Calculated properties

When Mg2Zn2SSeTe2 (Pm, no. 6) is calculated with PBE0@PBE, the calculated energy gap is 2.78 eV. When the (010) surface of SnSiO4 (Pc) (5.3 Å film) is calculated with LAK, the calculated energy gap is 3.47 eV. When a sheet of InGaSe2 (R3m, no. 160) (2-layer stack) is calculated with r2SCAN+D4, the calculated energy gap is 1.41 eV. We ran PBE on a sheet of Sn2SSe3 and found that its calculated energy gap is 0.83 eV.